DFT results

At the r²SCAN level, a (100)-oriented surface of Ga8 Ir1 Lu2 [P4/mmm] shows an E_surf of 1.18 J m⁻². According to r2SCAN+rVV10, a (01-12)-oriented surface of As1 Sc3 Te2 [R-3m] has an E_surf of 0.91 J m⁻². According to r²SCAN, a (111)-oriented surface of As4 In2 O16 Sr3 [P2_1/c] has an E_surf of 0.79 J m⁻². At the r²SCAN level, a (20-21)-oriented surface of Ir1 La1 [P6_3/mmc] shows an E_surf of 1.13 J m⁻². According to r²SCAN, the (100) surface of Y7InV8O32 [I-4] (remark: perhaps lowered by a distortion) has an E_surf of 1.51 J m⁻². At the r2SCAN+rVV10 level, a (01-18)-oriented surface of In1 Mg1 P1 Se1 [R3m] shows an E_surf of 0.73 J m⁻². At the r²SCAN level, a (100)-oriented surface of Al5 La2 Rh3 [Ibam] shows an E_surf of 1.38 J m⁻². At the r²SCAN level, the (001) surface of W2Al [I4/mcm] shows an E_surf of 2.84 J m⁻². At the r²SCAN level, a (100)-oriented surface of Be1 Co1 Ta4 [P4/mcc] (non-spin-polarized) shows an E_surf of 2.99 J m⁻². According to r2SCAN+rVV10, a (100)-oriented surface of Ag2 S1 Se2 Si1 [Cmc2_1] has an E_surf of 0.23 J m⁻². According to r²SCAN, a (121)-oriented surface of Sc3 Se1 [Pnma] has an E_surf of 1.14 J m⁻². According to r²SCAN, a (40-1)-oriented surface of Mn2 O8 Ti3 [C2/m] has an E_surf of 0.89 J m⁻². According to r²SCAN, a (001)-oriented surface of Nb5Si3 (pentaniobium trisilicide) [I4/mcm] has an E_surf of 2.23 J m⁻². At the r²SCAN level, the (11-1) surface of Ag2HgSnTeSe3 [Cm] shows an E_surf of 0.25 J m⁻². At the r²SCAN level, a (11-22)-oriented surface of alpha-zirconium shows an E_surf of 1.88 J m⁻². Experiment gives Zr (α (hcp), P63/mmc) a mean surface energy of 1.9 J/m². At the r2SCAN+rVV10 level, the (210) surface of Ag2Se [Pnma] shows an E_surf of 0.62 J m⁻². According to r2SCAN+U+rVV10, a (100)-oriented surface of O4 Ti1 V2 [Fd-3m] has an E_surf of 2.03 J m⁻². At the r2SCAN+rVV10 level, the (11-1) surface of Sc5S2 [C2/c] shows an E_surf of 1.31 J m⁻². At the r²SCAN level, the (11-23) surface of CdGa4P4S [R3m] (remark: may be polar) shows an E_surf of 0.98 J m⁻². At the r2SCAN+rVV10 level, a (10-2)-oriented surface of Ra3 S7 Sn2 [P2_1/c] shows an E_surf of 0.55 J m⁻². At the r²SCAN level, the (01-18) surface of HfTi3C4 [R-3m] shows an E_surf of 1.75 J m⁻². At the r2SCAN+rVV10 level, a (10-11)-oriented surface of Nb3 O6 Ti1 [R-3] shows an E_surf of 1.09 J m⁻². At the r2SCAN+rVV10 level, the (201) surface of InF [Pbcm] shows an E_surf of 0.31 J m⁻². According to r²SCAN, a (110)-oriented surface of antiperovskite La3InN [Pm-3m] has an E_surf of 1.01 J m⁻².